DFT results

Crystal & Symmetry & System & Method & Remark & Result & experiment \\
\hline
rhombohedral CdLa$_{2}$MnO$_{6}$ & R3 & R3 ordered phase, 43% dissimilar pairs & GGA-PBEsol & - & highest spin moment of any atom 2.524 Bohr magnetons; configurational energy (R$\bar{3}$ ordering taken as zero) 72.92 meV/atom & - \\
Rb2MnF4 & I4/mmm & - & GGA-PBEsol & - & magnetic moment 0.7 Bohr magnetons per atom & - \\
Sn6S5 & C2/m & - & HSE & - & computed E$_{gap}$ 0.0 eV & - \\
Ge7C & P-43m & - & GGA-PBEsol & - & DOS near E$_{F}$ (about ±0.2 eV) 0.090 states/eV per atom & - \\
ScCuTe2 & R-3m & - & MACE-MPA-0 (machine-learned potential) & - & E$_{f}$ -0.6 eV per atom & - \\
orthorhombic ordered Mg$_{0.25}$Cd$_{0.75}$O & Cmmm & P2/m ordering & GGA-PBEsol & - & computed E$_{gap}$ 0.0 eV & - \\
hexagonal BP & P6$_{3}$/mmc & under biaxial strain of +1.5% in the (0001) plane & GFN1-xTB (tight binding) & - & computed E$_{gap}$ 0.8 eV & unstrained BP (adamantine, F-43m): band gap = 2.0 eV (300 K) \\
MgCd3Se3Te & Amm2 & - & r²SCAN & - & incompressibility 48 GPa & - \\
tetragonal TiFe$_{2}$Al & P4/mmm & - & vdW-DF2 & - & V/N 13 Å³/atom & - \\
C48H26N20 & P-1 & at 3 GPa & HISS & doubtful: the gap is so narrow that the bands may be crossed or inverted & computed E$_{gap}$ 0.1 eV & - \\
2H-SiC & P6$_{3}$mc & B4-type starting model & GW (G0W0@r2SCAN) & - & computed E$_{gap}$ 3.3 eV & band gap = 3.35 eV (2H, indirect) \\
cubic AgSn & Pm$\bar{3}$m & - & r²SCAN & - & V/N 22 Å³/atom & - \\